AlSb (F-43m), iron incorporated on the aluminum sublattice (FeAl), neutral, 5 unpaired electrons | r2SCAN | on-site force constant of Fe (in any direction): 7.2 eV/Å²
BN (F-43m), interstitial Fe, charge +1, 1 unpaired electron | r2SCAN (remark: rough, as an atom is too loosely held to be harmonic) | on-site force constant of Fe (softest direction): 42.6 eV/Å² | on-site force constant of Fe (intermediate direction): 49.9 eV/Å² | on-site force constant of Fe (stiffest direction): 53.6 eV/Å²